Calculated properties

Ca3InSb2N in Immm, orthorhombic / r2SCAN+rVV10 / elastic stiffness constant C11 98.4 GPa / elastic stiffness constant C12 34.0 GPa / elastic stiffness constant C13 34.9 GPa / elastic stiffness constant C22 129 GPa / elastic stiffness constant C23 18.0 GPa / elastic stiffness constant C33 114 GPa
Nb6MnRh in Pm-3, cubic / r²SCAN / elastic stiffness constant C11 355 GPa / elastic stiffness constant C12 97.6 GPa / elastic stiffness constant C44 66.1 GPa
ZnCr2O7 in P21, monoclinic / r²SCAN (remark: elastically unstable) / elastic stiffness constant C44 -4.4 GPa / elastic stiffness constant C55 6.9 GPa / elastic stiffness constant C66 3.6 GPa / elastic stiffness constant C15 -0.8 GPa / elastic stiffness constant C25 -2.0 GPa / elastic stiffness constant C35 4.9 GPa
Ca5YS6 in C2/m, monoclinic / r²SCAN / elastic stiffness constant C44 56.4 GPa / elastic stiffness constant C55 56.1 GPa / elastic stiffness constant C66 46.7 GPa / elastic stiffness constant C15 -13.3 GPa / elastic stiffness constant C25 13.7 GPa / elastic stiffness constant C35 0.1 GPa
BaIn2Te4 in Cccm / r2SCAN+rVV10 / elastic stiffness constant C44 10.9 GPa / elastic stiffness constant C55 12.1 GPa / elastic stiffness constant C66 17.3 GPa
nitronium nitrate (N2O5) in P63/mmc / r2SCAN+rVV10 / elastic stiffness constant C11 53.7 GPa / elastic stiffness constant C12 26.5 GPa / elastic stiffness constant C13 14.2 GPa / elastic stiffness constant C33 33.6 GPa / elastic stiffness constant C44 8.2 GPa
Ba2NiRh2 in Immm, orthorhombic / r²SCAN / elastic stiffness constant C44 13.4 GPa / elastic stiffness constant C55 13.9 GPa / elastic stiffness constant C66 27.3 GPa
K2Zn(H2P2O7)2·2H2O in P-1, triclinic / r²SCAN / elastic stiffness constant C45 0.2 GPa / elastic stiffness constant C46 0.4 GPa / elastic stiffness constant C56 1.5 GPa
Sc2Pt9Ga in P4/mmm, tetragonal / r²SCAN / elastic stiffness constant C11 316 GPa / elastic stiffness constant C12 179 GPa / elastic stiffness constant C13 180 GPa / elastic stiffness constant C33 319 GPa / elastic stiffness constant C44 107 GPa / elastic stiffness constant C66 109 GPa
BaB4S7 in Pmn21 / r²SCAN / elastic stiffness constant C44 44.6 GPa / elastic stiffness constant C55 59.5 GPa / elastic stiffness constant C66 60.8 GPa
VO3 in C2/m / r2SCAN+rVV10 / elastic stiffness constant C46 -1.8 GPa
YAsS4 in P-1, triclinic / r2SCAN+rVV10 / elastic stiffness constant C24 -1.9 GPa / elastic stiffness constant C25 -0.2 GPa / elastic stiffness constant C26 0.1 GPa / elastic stiffness constant C34 3.7 GPa / elastic stiffness constant C35 0.1 GPa / elastic stiffness constant C36 0.7 GPa
TaNi2Te2Se in P21/m / r2SCAN+rVV10 / elastic stiffness constant C11 33.1 GPa / elastic stiffness constant C12 25.8 GPa / elastic stiffness constant C13 20.3 GPa / elastic stiffness constant C22 86.9 GPa / elastic stiffness constant C23 37.7 GPa / elastic stiffness constant C33 97.0 GPa
VAsP in C2/m / r²SCAN / elastic stiffness constant C11 369 GPa / elastic stiffness constant C12 59.9 GPa / elastic stiffness constant C13 60.3 GPa / elastic stiffness constant C22 248 GPa / elastic stiffness constant C23 90.8 GPa / elastic stiffness constant C33 283 GPa
Bi3AuO6 in P2/m, monoclinic / r²SCAN / elastic stiffness constant C44 20.2 GPa / elastic stiffness constant C55 28.4 GPa / elastic stiffness constant C66 27.4 GPa / elastic stiffness constant C15 -3.4 GPa / elastic stiffness constant C25 -2.2 GPa / elastic stiffness constant C35 -33.8 GPa
LaMnGeO5 in P-1, triclinic / r2SCAN+U / elastic stiffness constant C24 16.0 GPa / elastic stiffness constant C25 1.8 GPa / elastic stiffness constant C26 -9.2 GPa / elastic stiffness constant C34 -13.1 GPa / elastic stiffness constant C35 -24.3 GPa / elastic stiffness constant C36 -4.8 GPa